Within r2SCAN+SOC, a Ga dopant on an In site in triclinic InCuBrI$_{3}$ [P1] (1 in 5) (remark: doubtful: it includes the strain energy of another functional's geometry) is found to have a substitutional energy of 0.1 eV.

Within rVV10, a Pt dopant on a Hg site in cinnabar-type HgSe (1 in 12) is found to have a substitutional energy of 0.7 eV.

An Al dopant on a Mo site in orthorhombic MoP$_{2}$ [Cmc2$_{1}$] (1 in 12) was studied in r2SCAN meta-GGA, where its substitutional energy equals 2.7 eV.

A Cd dopant on a Pd site (site 1 of 3) in tetragonal ZnPd$_{8}$Mg$_{2}$ [P4/mmm] (1 in 32) was studied in DFT (PBEsol), where its substitutional energy equals -0.5 eV.

A F dopant on a S site (site 2 of 6) in rhombohedral Zn$_{5}$Hg$_{2}$S$_{6}$Te [R3m] (1 in 18) was studied in SevenNet-0 (machine-learned potential), where its substitutional energy equals -1.8 eV.

Within DFT (PBEsol), a Cl dopant on a Se site in tetragonal Al$_{2}$TeSe$_{4}$ [I4/m] (1 in 16) is found to have a substitutional energy of 0.2 eV.

A C dopant on a Ge site (site 1 of 3) in orthorhombic Ge$_{3}$Si [Pmma] (1 in 24) was studied in DFT-LDA (remark: doubtful: it includes the strain energy of another functional's geometry), where its substitutional energy equals 2.3 eV.

Within PET-OMAD-S (machine-learned potential), Na substituting for Sc (15-fold site) in Sc5Ge3 [P63/mcm] (1 in 20) is found to have a substitutional energy of 1.9 eV.